{"formula": "Ta₇Au₆ intermetallic", "sg": "No. 166", "xc": "EAM (force field)", "elastic constant C44 [GPa]": 19.84, "isotropic Poisson ratio (VRH)": 0.411, "longitudinal wave velocity of the polycrystalline aggregate [km s⁻¹]": 3.679, "transverse sound velocity v_t of the polycrystalline aggregate [km s⁻¹]": 1.427, "Θ_D (elastic) [K]": 181.7}
{"formula": "Fe₂AgMg₃ intermetallic", "sg": "No. 123", "xc": "EAM (force field)", "elastic constant C44 [GPa]": 45.35, "isotropic Poisson ratio (VRH)": 0.340, "longitudinal wave velocity of the polycrystalline aggregate [km s⁻¹]": 5.625, "transverse sound velocity v_t of the polycrystalline aggregate [km s⁻¹]": 2.773, "Θ_D (elastic) [K]": 356.1}